Simulation summary

PBE run on Pb4S2SeTe [R3m] (remark: doubtful) finished: directional harmonic mean hole mass ⟨1/mh*⟩⁻¹ = 0.145 m_e